Calculated properties

thermal ALD of Mo on Mo(110) from Mo(CH2CHCH2)4, then NH3, then H2, doses: 10 Pa for 2 s then 100 Pa for 10 s then 100 Pa for 10 s, with 5 s purges
functional: a mean-field microkinetic model on optB88-vdW//rev-vdW-DF2 (worse than guessing on published processes)
remark: this model missed its lab check; the precursor already loosens a ligand as it lands; the model has no sink for the precursor's carbon, so any that stays limits growth; no growth of Mo, with solid C favoured; that may be false, as this functional puts deposition too far uphill; not yet steady
net Mo atom uptake per ALD cycle at 100 °C: 0.00 atoms/nm²